Simulation summary

In experiments on Si (diamond structure, Fd-3m), the band gap is 1.1 eV (0 K). HSE06 predicts that Si-XII (remark: doubtful: the gap is so narrow that the bands may be crossed or inverted) has a theoretical band gap of 0.14 eV.
r2SCAN gives monoclinic WMo$_3$S$_3$Te$_5$ [#6] (+1.6% biaxial strain in the (001) plane, other dimensions held) a theoretical band gap of 0.58 eV.
rev-vdW-DF2 gives monoclinic Sn$_3$PtSe$_8$ [#12] (+0.5% biaxial strain in the (001) plane) a theoretical band gap of 0.39 eV.
As measured, Sn (α, Fd-3m) has a band gap of 0.0 eV (0 K). PBE+D3 gives rhombohedral Sn [#166] a theoretical band gap of 0.00 eV.